With DFT (PBEsol), we obtain for tetragonal silver indium diselenide (AgInSe$_2$) [P4/nmm] (under biaxial strain of +1.5% in the (001) plane) an out-of-plane strain ε$_⊥$ for the (001) orientation of -2.014 %. Calculations on rhombohedral In$_7$PAs$_6$ [R3] (under biaxial strain of +3% in the (11$\bar{2}$0) plane) with PET-OMat-S (machine-learned potential) yield an energy relative to the unstrained structure of 15.52 meV/atom and an average in-plane stress (tensile positive) of 2.711 GPa. With PBE+U, we obtain for Ag4Cr3CoO8 [C2/m] an a-axis length of 10.40 Å, a lattice constant b of 6.034 Å, a c lattice constant of 7.125 Å and a cell angle beta (conventional cell) of 119.2 deg. Calculations on orthorhombic Fe$_3$Co$_2$Ni [Cmmm] with EAM (force field) (remark: doubtful: it relaxed to a cell whose proportions differ from the given one's by over 8%; without LO-TO splitting) yield a highest optical phonon frequency at Γ of 310 cm^-1. Calculations on indium(III) nitride (InN) (ε$_{biax}$ = +1% in the (11$\bar{2}$0) plane, all other strains zero) with PW91 yield a lowest zone-centre optic mode frequency (negative when imaginary) of 79.56 cm^-1. Calculations on monoclinic As$_3$Ga$_2$AlN$_6$ [Cm] with SevenNet-l3i5+D3(BJ) (machine-learned potential) yield an E$_{form}$ of -0.24 eV atom⁻¹. Calculations on monoclinic K$_2$As$_4$S$_7$ [C2/c] with DFT (PBEsol) (remark: doubtful) yield a m$_h$* (harmonic average over directions) of 2.589 m_e. Calculations on monoclinic Ta$_3$NiSi$_4$ [Pm] with WC (remark: doubtful: the average over energy may be far from the value at the Fermi level itself, and can even change the other way) yield an average DOS within approximately ±0.2 eV of the Fermi level of 0.438 states/eV per atom. Calculations on a freestanding sheet of MnFeP$_2$O$_6$ with DFT (PBEsol) yield a calculated band gap of 0.00 eV. With DFT (PBEsol), we obtain for HfWO5 [Pmn21] (-1.5% uniaxial strain along [100], other dimensions held) a conduction-band effective mass of 0.69 m_e. Measurements on unstrained MnSi (P213) find a band gap of 0 eV (a metal, no gap). Calculations on B20 MnSi [P213] (-0.75% biaxial strain in the (001) plane) with DFT-LDA yield a calculated band gap of 0.00 eV. Calculations on cubic Ca$_2$TiMnO$_6$ [Fm$\bar{3}$m] with SevenNet-0 (machine-learned potential) (remark: not the ground state) yield a lowest zone-centre optic mode frequency (negative when imaginary) of -193.8 cm^-1.